Simulation summary

With HISS, we obtain for oxygen vacancy near the Al2O3/Al0.25Ga0.75N(0001) interface (a-Al2O3/Al0.25Ga0.75N(000-1) N-face, interface 2, 3.9 Å into the a-Al2O3, site bonded to 4 Al) (remark: one site in one model; a metastable level in HSE06; the glass itself may hold the carrier; the same calculation in HSE06 missed its lab check) a +1/0 trap level above the Al0.25Ga0.75N valence band edge of 3.95 eV.
With HISS, we obtain for an N dangling bond (backed by three Ga) near the interface of Si3N4 on the polar faces of Al0.25Ga0.75N (1.0 Å into the Al0.25Ga0.75N from interface 2, the N face, (000-1), of Al0.25Ga0.75N against Si3N4) (remark: one site in one model; the same calculation in HSE06 failed its lab check on Si and SiC) a 0/-1 trap level above the Al0.25Ga0.75N valence band edge of 2.01 eV.